formula  space group  case  method  remark  result
MnFeSi2  P21  -  r2SCAN  -  G 119 GPa; Young modulus 295 GPa
CaY2O4  Pnma  -  HSE06  -  theoretical Eg 5.38 eV
manganese cobalt silicide (Mn₅Co₆Si)  Immm, no. 71  -  r²SCAN+DMFT at 600 K with a fixed double counting  -  relative change in resistivity for a tenfold reduction in the assumed scattering rate 3 %; thermoelectric power factor S²σ of the paramagnetic phase at 600 K from DMFT 2.7 μW/(cm K²); κe(600 K) from paramagnetic DMFT 9.9 W m⁻¹ K⁻¹
Sc₄GeS₃  I4/mmm, no. 139  -  phonons alone in r²SCAN, at 300 K  -  r2SCAN electron mean free path at room temperature, including any spin-orbit correction 7.3 nm; ρph(300 K) from r2SCAN with any SOC correction 21.85 μΩ·cm
manganese iron boride (MnFe₂B₄)  Immm, no. 71  -  r²SCAN, harmonic  -  max. phonon freq. (r2SCAN) 895 cm-1; ω_min at cell-doubling q-points (r2SCAN, negative if imaginary) 124 cm-1; ω_upper/ω_lower of the lowest phonon gap (r2SCAN, 1 if none) 1.34; r2SCAN harmonic volumetric specific heat at 298 K 3.561 MJ/(m³·K)
bismuth iridium oxide (BiIrO₄)  P2₁/c, no. 14  -  r2SCAN  -  D_calc 10.20 g/cm^3; decomposition energy ΔEd (compound minus competing phases) 28 meV atom⁻¹; cohesive energy Ec 4.48 eV/atom; DOS at EF 0.44 per eV per atom
hafnium chromium boride (HfCrB₄)  Cmmm, no. 65  -  r2SCAN  -  D_calc 8.53 g/cm^3; decomposition energy ΔEd (compound minus competing phases) 22 meV atom⁻¹; cohesive energy Ec 6.46 eV/atom; DOS at EF 0.24 per eV per atom
BaLa₄Cu₄FeO₁₃  P4/m, no. 83  -  r²SCAN+U  -  magnetic moment per atom 0.00 Bohr magnetons per atom
La-Y-Rh compound La₂Y₂Rh₃  C2/m, no. 12  -  r2SCAN  -  B0 61 GPa
hafnium niobium nitride (Hf₅NbN₆)  C2/m, no. 12  -  r2SCAN  -  theoretical Eg 0.00 eV
LuWN2  Pnma  (110) surface  r²SCAN+rVV10  -  γ_surf 2.77 J/m²
thulium gold germanide (TmAuGe)  P6₃mc, no. 186  -  r2SCAN  -  D_calc 12.07 g/cm^3; decomposition energy ΔEd (compound minus competing phases) -88 meV atom⁻¹; DOS at EF 0.10 per eV per atom
CaIr2GaSi  P4/nmm  (001) surface  r2SCAN  -  γ_surf 1.56 J/m²
BiSb  R3m  -  r²SCAN+D4  -  B0 36 GPa
TbHTe  P-6m2  -  r2SCAN  4f moments left out  magnetic moment per atom 0.00 Bohr magnetons per atom
Zr-Zn-Al compound Zr₂Zn₂Al  Cmmm, no. 65  -  r2SCAN  -  majority-minus-minority spin polarisation of the current 0.00 %; smallest unscreened plasma frequency for any polarisation direction 2.74 eV; maximum plasma frequency over all directions 3.77 eV; resistivity scaling figure of merit ρ0 × λ 20.9 10⁻¹⁶ Ω m²; best-axis resistivity scaling figure of merit ρ0 × λ 14.9 10⁻¹⁶ Ω m²; (ρλ)_max (worst axis) 26.4 10⁻¹⁶ Ω m²